First-principles data

1. hydroxylated monoclinic HfO2(-111), with 2.3 terminal OH and 2.3 bridging OH per nm², surface Hf atom (bonded to 6 O, and to O of the adsorbate; 1.9 Å below the adsorbate-free surface's top heavy atom; one of 2 alike) beside the adsorbed product of the step Cr(CO)6 → Cr(CO)5* + CO, coverage 0.76 per nm²: PBEsol ΔSCF on r²SCAN+rVV10 geometries (remark: its lab check passed, but had no case like this; the product may have lower forms; less sure, as electrons probably drifted into a level that the hole pulls down; less sure for a transition metal in a compound) Hf 4f7/2 chemical shift referenced to the substrate's own Hf 4f7/2 line 0.16 eV